DFT results

| compound | space group | theory | E_form [eV atom⁻¹] |
|---|---|---|---|
| orthorhombic PdAuCuZn | Pmmm | rMS-RPBEl | -0.33 |
| orthorhombic Li₂AgAuZrS₄ | I222 | DFT (PBEsol) | -0.94 |
| Ta2WMoN4 | Amm2 | r2SCAN meta-GGA | -0.82 |
| tetragonal Ca₂CuAuN | P4/mmm | SevenNet-l3i5 (machine-learned potential) | -0.62 |